Calculated properties

Crystal	System	Theory	Remark	Overall ESR hyperfine broadening from In, Ga and H nuclei (standard deviation σ) [mT]	Standard deviation of the full EPR spectrum due to In, Ga and H hyperfine splittings excluding the largest-contributing nucleus [mT]	Effective fraction of the ~170-atom cell over which the spin is delocalised (participation ratio)
low-density amorphous structure of InGaZnO4 at 5.24 grams per cubic centimetre	O vacancy (charge +1; the missing O was bonded to 2 Ga and 1 Zn; nearest metals Ga at 1.6 Å, Ga at 1.8 Å, Zn at 2.0 Å, Zn at 3.1 Å and Ga at 3.7 Å)	HSE06 on r2SCAN geometries	not checked against measurements; a learned potential made the glass; this form is never the stable one in HSE06	44.0	24.7	0.046